First-principles data

1. CeAl3 (space group Pm-3m), (111) surface, 14.9 Å film: r2SCAN surface energy 1.21 J/m2
2. (11$\bar{2}$0) CuBaP surface (space group P6$_{3}$/mmc, No. 194), film 6.3 angstroms in thickness: PBE surface energy 0.69 J/m2
3. (001) orthorhombic nickel monosilicide surface (space group Pnma, No. 62), film 8.2 angstroms in thickness: MACE-MPA-0 (machine-learned potential) surface energy 1.88 J/m2
4. (100) ordered Ge$_{0.5}$SiSn$_{0.5}$C surface (space group I$\bar{4}$m2, No. 119), film 6.9 angstroms in thickness: r2SCAN+rVV10 (remark: doubtful: it includes the strain energy of another functional's geometry) surface energy 1.58 J/m2